Computed values

DFT-LDA predicts that rock-salt aluminum nitride (under biaxial strain of -1% in the (110) plane) has an energy relative to the unstrained cell of 3.931 meV/atom and a mean in-plane stress, positive in tension of -7.469 GPa.
PBEsol+D3 predicts that Ca2PF (space group Pmmn) (ε_biax = +3% in the (001) plane, all other strains zero) has an energy relative to the unstrained cell of 16.59 meV/atom and a mean in-plane stress, positive in tension of 4.066 GPa.
rVV10 predicts that V2MoTe6 (space group C2/m) (-0.75% uniaxial strain along [010]) has an energy relative to the unstrained cell of 0.474 meV/atom and a uniaxial stress, positive in tension of -0.705 GPa.
r2SCAN meta-GGA gives Cs4TlBr5 (space group I4) (+1% biaxial strain in the (001) plane) an energy relative to the unstrained cell of 0.915 meV/atom and a mean in-plane stress, positive in tension of 0.307 GPa.
MS0 gives RbBe2F5 (space group C2) (+6.75% shear strain between [001] and [010]) an energy relative to the unstrained cell of 3.181 meV/atom and a shear stress of 1.046 GPa.
DFT (PBEsol) gives Ga2Se2Te (space group I41md) (-2% uniaxial strain along [001]) an energy relative to the unstrained cell of 1.321 meV/atom and a uniaxial stress, positive in tension of -0.756 GPa.
WC gives ordered PbS0.2Se0.6Te0.2 (space group I4mm) (under uniaxial strain of -2.25% in the [001] direction, other dimensions fixed) an energy relative to the unstrained cell of 6.503 meV/atom and a uniaxial stress, positive in tension of -3.387 GPa.
HSE06 hybrid DFT gives Pd3Co (space group P4/mmm) (under biaxial strain of +2% in the (001) plane) (remark: doubtful) an energy relative to the unstrained cell of 71.65 meV/atom.
DFT-LDA gives Al5In2P3As4 (space group R3m) (under uniaxial strain of -4.5% in the [0001] direction, other dimensions fixed) an energy relative to the unstrained cell of 21.95 meV/atom and a uniaxial stress, positive in tension of -7.006 GPa.
r2SCAN meta-GGA predicts that RbGeSbBr6 (space group P312) (+2% uniaxial strain along [0001]) has an energy relative to the unstrained cell of 0.268 meV/atom and a uniaxial stress, positive in tension of 0.113 GPa.
r2SCAN+D3(BJ)-ATM gives InSbS3 (space group Cmc21) (-1.2% strain applied along the [010] axis) an energy relative to the unstrained cell of 0.391 meV/atom and a uniaxial stress, positive in tension of -0.449 GPa.
DFT-LDA gives gallium antimonide (under biaxial strain of +3% in the (110) plane) an energy relative to the unstrained cell of 17.56 meV/atom and a mean in-plane stress, positive in tension of 3.272 GPa.